Simulation summary

gaseous TiCpBr2, name: dibromo(cyclopentadienyl)titanium; binary-encounter-Bethe (BEB) theory on Hartree-Fock orbitals with an ωB97M-V threshold (remark: not checked against measurements; its ionization threshold is unsure); ionization rate constant Kiz for Maxwellian electrons at Te = 2 eV 7e-16 m³/s; ionization rate constant Kiz for Maxwellian electrons at Te = 3 eV 5.4e-15 m³/s
gaseous Ru(allyl)2, name: bis(allyl)ruthenium; binary-encounter-Bethe (BEB) theory on Hartree-Fock orbitals with an ωB97M-V threshold (remark: not checked against measurements; a ground state's spin is unsure); ionization rate constant Kiz for Maxwellian electrons at Te = 2 eV 1.2e-15 m³/s